{"formula": "pristine W(110)", "case": "reaction MoCl5 → MoCl5* (between the inhibitors) at a full inhibitor layer of ethanol (bound by EtOH → C2H5O* + ½ H2; 6.7 per nm²), surface cell area 1.48 nm²", "xc": "r²SCAN+rVV10", "remark": "not checked against measurements; the inhibitors move aside, over an unknown barrier; the top may be a constrained point on the way into the layer", "transition-state energy (relative to the separated reactants) [eV]": -0.39}
{"formula": "SiOCH model surface of methylated a-SiO₂ (2.8 Si-CH₃/nm², 1.4 OH/nm²)", "case": "reaction Ru(tmm)(CO)3 → Ru(tmm)(CO)2* + CO (Ru(tmm)(CO)3 = tricarbonyl(trimethylenemethane)ruthenium) at a full inhibitor layer of pivalic acid (bound by tBuCOOH + OH* → C5H9O2* + H2O; 0.7 per nm²), surface cell area 1.45 nm²", "xc": "ωB97M-V//r²SCAN+rVV10", "remark": "not checked against measurements; a spectator ligand has slipped on or left its metal; from a constrained structure, not a true saddle; one patch of a glass that a learned potential made; the constraint may raise the top; the slab may have a lower form; the true top may be higher", "transition-state energy (relative to the separated reactants) [eV]": 1.49, "activation barrier (from the adsorbed state) [eV]": 2.07, "shift of the transition-state energy by the inhibitor (inhibited less uninhibited surface, each at its best site) [eV]": 0.37}